Computed values

We ran r2SCAN+rVV10 on Mo(CO)6 adsorbed on a full inhibitor layer of methanesulfonic acid (bound by MeSO3H → CH3SO3* + ½ H2; 5.6 per nm²) on pristine (100) surface of TiN (1.78 nm² supercell) and found that its shortest distance from the molecule's O to an inhibitor's H is 2.55 Å, its height of the precursor's Mo above the undisturbed layer's top heavy atom is 4.3 Å and its net Bader charge of the adsorbed molecule is -0.01 e. We ran r2SCAN+rVV10 on bis(acetylacetonato)dioxomolybdenum adsorbed on a full inhibitor layer of butanethiol (bound by BuSH → C4H9S* + ½ H2; 6.1 per nm²) on bare W(110) (1.48 nm² cell) and found that its shortest distance from the molecule's O to an inhibitor's H is 2.37 Å, its height of the precursor's Mo above the undisturbed layer's top heavy atom is 2.9 Å and its net Bader charge of the adsorbed molecule is -0.24 e. We ran r2SCAN+rVV10 on tricarbonyl(trimethylenemethane)ruthenium adsorbed on a full inhibitor layer of butanethiol (bound by BuSH → C4H9S* + ½ H2; 5.0 per nm²), less one molecule per cell, on Mo(110) with a (2×1) overlayer of 0.5 ML O in threefold hollow sites (1.82 nm² supercell) (remark: the reference layer relaxed to a lower form) and found that its shortest distance from the molecule's O to an inhibitor's H is 2.40 Å, its height of the precursor's Ru above the undisturbed layer's top heavy atom is 1.3 Å and its net Bader charge of the adsorbed molecule is -0.01 e. We ran r2SCAN+rVV10 on RuO4 adsorbed on a full inhibitor layer of octylphosphonic acid (bound by OctPO3H2 → PC8H18O3* + ½ H2; 5.7 per nm²) on bare Ru(0001) (1.57 nm² cell) and found that its shortest distance from the molecule's O to an inhibitor's H is 2.46 Å, its height of the precursor's Ru above the undisturbed layer's top heavy atom is 1.7 Å and its net Bader charge of the adsorbed molecule is -0.38 e. We ran r2SCAN+rVV10 on dicobalt hexacarbonyl tert-butylacetylene adsorbed on a full inhibitor layer of (dimethylamino)trimethylsilane (bound by SiMe3(NMe2) + H* → SiC3H9* + C2H7N; 2.8 per nm²) on a-SiO2 (4.1 OH/nm²) (1.45 nm² supercell) (remark: one patch of a glass that a learned potential made; the slab has a lower form) and found that its shortest distance from the molecule's O to an inhibitor's H is 2.50 Å, its height of the precursor's Co above the undisturbed layer's top heavy atom is 1.9 Å and its net Bader charge of the adsorbed molecule is -0.02 e. When MoO2Cl2 adsorbed on a full inhibitor layer of aniline (bound by aniline → C6H6N* + H*; 3.6 per nm²) on clean CoSi2(111) whose top three atomic planes are Si, Co and Si, in that order (1.10 nm² supercell) is calculated with r2SCAN+rVV10, the shortest distance from the molecule's O to an inhibitor's H is 2.45 Å, the height of the precursor's Mo above the undisturbed layer's top heavy atom is 1.2 Å and the net Bader charge of the adsorbed molecule is -0.24 e. When dicarbonyl(cyclopentadienyl)cobalt adsorbed on a full inhibitor layer of butanethiol (bound by BuSH → C4H9S* + ½ H2; 6.1 per nm²), less one molecule per cell, on bare Co(0001) (1.47 nm² cell) is calculated with r2SCAN+rVV10, the shortest distance from the molecule's O to an inhibitor's H is 2.50 Å, the height of the precursor's Co above the undisturbed layer's top heavy atom is 1.9 Å and the net Bader charge of the adsorbed molecule is 0.00 e.